Computed values

## La2Al2SeS3 (Cm)
DFT (r2SCAN) results
formation energy: -1.7 eV/atom

## Tl2CdSnTe3Se (Cm)
WC results
remark: doubtful: it includes the strain energy of another functional's geometry
formation energy: -0.2 eV/atom

## MgIrZn (Imma)
PET-OMat-S (machine-learned potential) results
bulk modulus: 126 GPa

## Al₂MgTe₄ (P4̄2m, No. 111)
DFT (r2SCAN) results
lowest optical phonon at the zone centre (negative if imaginary): 64.44 cm⁻¹
mean lattice thermal conductivity at 300 K: 7.614 W/(m K)
lattice thermal conductivity across the c axis at 300 K: 9.062 W/(m K)
lattice thermal conductivity along the c axis at 300 K: 4.717 W/(m K)
mean lattice thermal conductivity at 300 K with a single isotope of each element: 7.958 W/(m K)

## Ga₂Sc₃Zn (P4/mmm, No. 123)
DFT (PBEsol) results
elastic constant C33: 109.7 GPa
elastic constant C44: 79.72 GPa
Drude plasma energy (mean over directions): 3.190 eV
Drude plasma energy (in the basal plane): 3.498 eV
Drude plasma energy (along c): 2.462 eV
resistivity times mean free path, ρλ (mean over directions): 19.21 10⁻¹⁶ Ω m²

## cesium tellurate (I4/mmm, No. 139), on the lattice of Rb2TeO4
r²SCAN+D3(BJ) results
lowest optical phonon at the zone centre (negative if imaginary): 101.5 cm⁻¹
mean electronic relative permittivity: 3.961
long-wavelength refractive index (mean over directions): 1.990
birefringence (extraordinary less ordinary index): -0.063

## BiMg₂N (R3̄m, No. 166)
DFT (LDA) results
lowest optical phonon at the zone centre (negative if imaginary): 42.43 cm⁻¹

## C (Fd-3m), +3.38% shear strain between [001] and [110]
GFN1-xTB (tight binding) results
calculated band gap: 5.5 eV
measured: unstrained C (diamond, Fd-3m): band gap 5.33 eV (298 K)